a free-standing (010) film of 2 cation layers cut from polar orthorhombic (Pca21) HfO2 (polar axis c, bare) was studied in r2SCAN on r2SCAN+rVV10 geometries (remark: not checked against measurements), where its γ_surf (mean of both faces) equals 1.96 J/m^2, its energy with respect to the bulk monoclinic (P21/c) phase equals 1667.8 meV per cation, its bulk energy of the parent phase with respect to monoclinic P21/c bulk equals 61.7 meV per cation and its abs. face-to-face vacuum-level offset equals 0.01 eV.
a free-standing (001) film of 6 cation layers cut from polar orthorhombic (Pca21) ZrO2 (polar axis c, with 1 × (NH2⁻ added on the positive face and H⁺ added on the negative face) per 27 Å² cell) was studied in HSE06 on r2SCAN+rVV10 geometries (remark: not checked against measurements), where its γ_surf (mean of both faces, relative to the crystal and free NH3 at 0 K) equals 1.33 J/m^2, its relative energy (references: bulk monoclinic P21/c and free NH3, 0 K) equals 432.2 meV per cation and its bulk energy of the parent phase with respect to monoclinic P21/c bulk equals 62.7 meV per cation.